{"formula": "beta-Si3N4", "sg": "P63/m", "case": "Mn on Si's site, charge 0, spin 3/2, about Cs symmetry, nucleus: Si with 4 N at 1.69 to 1.74 Å, 2.97 Å from the atom with the most spin, mean of 2 alike", "xc": "DD-PBE0 on HSE06 geometries", "remark": "the isotropic part lacks core polarization", "isotropic ²⁹Si hyperfine coupling a [MHz]": -7.14, "axial ²⁹Si hyperfine coupling b (A∥ = a + 2b) [MHz]": -0.73}
{"formula": "diamond cubic Si", "sg": "Fd-3m", "case": "interstitial Fe, charge +1, spin 3/2, about C3v symmetry, nucleus: Si with 4 Si at 2.35 to 2.39 Å and 1 Fe at 2.78 Å, 2.78 Å from the atom with the most spin, mean of 3 alike", "xc": "r2SCAN on HSE06 geometries", "remark": "the isotropic part lacks core polarization", "isotropic ²⁹Si hyperfine coupling a [MHz]": -3.73, "axial ²⁹Si hyperfine coupling b (A∥ = a + 2b) [MHz]": 0.91}
{"formula": "4H-SiC", "sg": "P63mc", "case": "Al on Si's site next to interstitial C, 4H polytype, charge 0, spin 1/2, on the quasi-cubic site of Si, about Cs symmetry, nucleus: Si with 5 C at 1.84 to 1.98 Å, 1.98 Å from the atom with the most spin", "xc": "DD-PBE0 on HSE06 geometries", "remark": "the isotropic part lacks core polarization", "isotropic ²⁹Si hyperfine coupling a [MHz]": 25.9, "axial ²⁹Si hyperfine coupling b (A∥ = a + 2b) [MHz]": 1.63}
{"formula": "quartz (SiO2)", "sg": "P3221", "case": "(As_Si–N_O) defect complex, charge -1, spin 1/2, about C1 symmetry, nucleus: Si with 4 O at 1.60 to 1.63 Å, 3.08 Å from the atom with the most spin", "xc": "PBEsol on HSE06 geometries", "remark": "this charge is never the stable one; the isotropic part lacks core polarization", "isotropic ²⁹Si hyperfine coupling a [MHz]": 8.46, "axial ²⁹Si hyperfine coupling b (A∥ = a + 2b) [MHz]": -0.90}